Compound; Space group; System; Method; Remark; Result
tantalum monocarbide; Fm-3m; Ag diffusion by exchange with a vacancy, on Ta's site, paired with a vacancy of Ta, rich limits set by the pure elements or spontaneous vacancies, ignoring other compounds; PBEsol on r2SCAN geometries; "the same calculation in r2SCAN missed its lab check; diffusion in real samples may be far faster"; "Ea for diffusion, equilibrium cv, Ta-rich 7.89 eV; Ea for diffusion, equilibrium cv, C-rich 7.46 eV"
perovskite SrTiO3; -; (111) film clamped to the lattice of SrIrO3, space group Cc, pseudocubic axes a ≤ b ≤ c; DFT (PBEsol); "the same calculation in PBEsol on the r2SCAN+rVV10 structure missed its lab check; its symmetry isn't settled"; "ε∞ along a 5.99; high-frequency relative permittivity ε∞ in the b direction 6.06; optical dielectric constant along the c axis 6.06"
4H-silicon carbide; -; La_{i} migration, path: the lowest for long-range travel within one plane, charge +3; DFT (PBEsol); not checked against measurements; "lowest eigenvalue of the saddle-point elastic dipole tensor relative to the orientation-averaged ground state (positive for lattice expansion) -17.0 eV; intermediate principal value of the saddle-point elastic dipole tensor relative to the orientation-averaged ground state (positive = expansive) -5.9 eV; largest principal value of the saddle-point elastic dipole tensor relative to the orientationally averaged ground-state dipole tensor (positive for lattice expansion) 14.3 eV"
polar orthorhombic Hf0.75Zr0.25O2 (space group 29) with cation-site Sr at 3.12% and compensating O vacancies on 1.56% of the O sublattice; -; stress-free, one quasi-random Hf23Zr8SrO63 cell; DFT (PBEsol); not checked against measurements; "unit-cell dimension a 5.247 Å; cell parameter b 5.031 Å; lattice constant c 5.073 Å"
bixbyite In2O3; Ia-3; Bi on In's site, on the In site with 6 O neighbours at a mean 2.19 Å, net spin 1 μB at charge +1 and 0 μB at charge 0; HSE06 + one-dimensional multiphonon theory; "the host also self-traps holes; such values missed their lab check badly, and real capture can be far faster"; "σp(T = 300 K) for direct multiphonon capture of a hole at a defect of charge 0 3.9e-20 cm²; σp(T = 150 K) for direct multiphonon capture of a hole at a defect of charge 0 1.9e-20 cm²; σp(T = 450 K) for direct multiphonon capture of a hole at a defect of charge 0 1.1e-19 cm²; hole capture coefficient Cp at 300 K by direct multiphonon capture, initial charge state 0 2e-13 cm³/s; Ea of the hole-capture cross-section σp(T) around 300 K (initial charge state q = 0) 0.05 eV"
molybdenum; Im-3m; step along [-111] on the (211) surface, unreconstructed, one layer high, from the vicinal (312) surface with terraces 6.6 Å wide; r2SCAN+rVV10 on rescaled PBEsol geometries; this method missed its lab check; "formation energy per step-edge period 195 meV; formation energy per unit length of step edge 71.6 meV/Å"
SiH2Cl2* dissociation to SiH2Cl* and Cl* on the Co/Si-terminated CoSi(100) surface at a preadsorbed Co coverage of 20.5 nm⁻²; -; 1.17 nm² cell; rev-vdW-DF2; "the saddle is mainly another motion than the bond's breaking; further bonds break past the saddle"; "length of the breaking Cl-Si bond in the transition state 2.09 Å; ν_imag of the transition state (magnitude, slab frozen) 23 1/cm; q_ads(TS), net Bader charge -0.04 e; zero-point energy contribution to the forward activation barrier -0.02 eV"
amorphous MoO3 with 4.1 OH per nm² (a model of molybdenum's native oxide); -; "reaction O-H* + MoCl5 → O-MoCl4* + HCl at a full inhibitor layer of 3-hexyne (bound by hexyne + H* → C6H11*; 2.7 per nm²), less one molecule per cell,, 1.46 nm² cell"; optB88-vdW//r2SCAN+rVV10; "not checked against measurements; from a constrained structure, not a true saddle; one patch of a glass that a learned potential made; the constraint may raise the top; the products lie above the transition state"; "transition-state energy relative to the separated reactants -0.64 eV; ΔETS, inhibited minus uninhibited surface, each at its best site -0.20 eV"